First-principles data

## HfSeHBr [R3m]
r2SCAN+D3(BJ) results
directional harmonic mean hole mass ⟨1/m<sub>h</sub>*⟩⁻¹: 0.716 mₑ

## InGa<sub>2</sub>BNP<sub>3</sub> [P1]
vdW-DF2 results
directional harmonic mean hole mass ⟨1/m<sub>h</sub>*⟩⁻¹: 0.400 mₑ
E<sub>mix</sub> (ref. Ga<sub>3</sub>BNP<sub>3</sub> and In<sub>3</sub>BNP<sub>3</sub>, both Cm): 33.68 meV atom⁻¹

## Sc<sub>5</sub>AlN<sub>6</sub> [Cmmm]
DFT (r2SCAN) results
directional harmonic mean hole mass ⟨1/m<sub>h</sub>*⟩⁻¹: 0.345 mₑ

## Ca<sub>9</sub>Te<sub>2</sub>SeC<sub>9</sub> [P-62m]
DFT (r2SCAN) results
directional harmonic mean hole mass ⟨1/m<sub>h</sub>*⟩⁻¹: 0.493 mₑ
median optical transition energy: 5.240 eV
E<sub>mix</sub> (ref. Ca<sub>3</sub>SeC<sub>3</sub> and Ca<sub>3</sub>TeC<sub>3</sub>, both P-6m2): 2.635 meV atom⁻¹